First-principles data

r²SCAN run on cubic WSi (Pm-3m) finished: theoretical density = 12.57 g/cc, cohesive energy per atom = 6.10 eV atom⁻¹, DOS(EF) = 1.229 per eV per atom
r²SCAN+rVV10 run on orthorhombic YInHfTe5 (Pnma) finished: mean atomic volume = 33.4 Å3/atom
r²SCAN run on rhombohedral Mg5O3 (R3m) finished: theoretical density = 2.86 g/cc, formation energy with respect to competing phases = 54 meV per atom, cohesive energy per atom = 4.31 eV atom⁻¹, DOS(EF) = 0.10 per eV per atom
r²SCAN run on trigonal CaHfO (P-3m1) finished: theoretical density = 7.74 g/cc, formation energy with respect to competing phases = 45 meV per atom
r²SCAN+rVV10 run on monoclinic FePdSnGeS4 (Pc) finished: mean atomic volume = 19.6 Å3/atom
r²SCAN run on monoclinic ordered Ga0.5Al0.5BO3 (C2/c) finished: shear modulus G = 165 GPa, tensile modulus = 407 GPa
r²SCAN run on hexagonal GdFe3Be2 (P6/mmm) finished: largest atom-resolved magnetic moment = 7.39 Bohr magnetons, μ_0M_s = 0.18 T, magnitude of the spin polarization at the Fermi level = 43 %, ferromagnetic stabilization energy relative to the lowest competing magnetic order = -126 meV per magnetic atom
r²SCAN+U run on hexagonal Mg2V3O8 (P63mc) (remark: the magnetic order is undecided) finished: largest atom-resolved magnetic moment = 0.81 Bohr magnetons, μ_0M_s = 0.26 T, ferromagnetic stabilization energy relative to the lowest competing magnetic order = 0.0 meV per magnetic atom